Computed values

At the DFT (PBEsol) level, a (001) slab of IrBaGe (P213) (film thickness 6.7 Å) shows a DOS within ~0.2 eV of E_F of 0.458 states/eV per atom.
At the hybrid DFT (HSE06) level, the (001) surface of Nb2WMo6 (C2/m) (9.8 Å film) shows a DOS within ~0.2 eV of E_F of 0.634 states/eV per atom.